Simulation summary

C3 Si1 (space group No. 8) by GFN1-xTB (tight binding) => mixing energy relative to Si and C in the C2/m structure 757.2 meV per atom